Q: What does rVV10 give for SbAsTe3 (C2/m)?
A: The average DOS within approximately ±0.4 eV of the Fermi level is 0.181 states/eV per atom.

Q: What does HSE03 give for ScHfRhZn (F-43m)?
A: The average DOS within approximately ±0.4 eV of the Fermi level is 0.483 states/eV per atom.

Task: estimate the HISS result for Au(Pt) (site 1 of 3) in Pt3Si (C2/m) (1 of 24 replaced).
Answer: average DOS within approximately ±0.4 eV of the Fermi level 0.192 states/eV per atom

Task: estimate the r²SCAN result for Ru(Nb) in A15 triniobium aluminide (1 of 24 replaced).
Answer: average DOS within approximately ±0.4 eV of the Fermi level 1.097 states/eV per atom